Simulation summary

MoSeTe [P3m1, trigonal], P3m1 configuration, 14% heteroatomic pairs by PBE+D2 (remark: doubtful: it includes the strain energy of another functional's geometry) => energy per atom referenced to the P-6m2 atomic arrangement -2.909 meV atom⁻¹
WSSe [P-3m1, trigonal], P-3m1 configuration, 0% heteroatomic pairs by vdW-DF-C09 (remark: doubtful: it includes the strain energy of another functional's geometry) => energy per atom referenced to the P-6m2 atomic arrangement 0.373 meV atom⁻¹
TaNbC2 [Imm2, orthorhombic] by MACE-MPA-0 (machine-learned potential) => energy per atom referenced to the P-6m2 atomic arrangement -5.052 meV atom⁻¹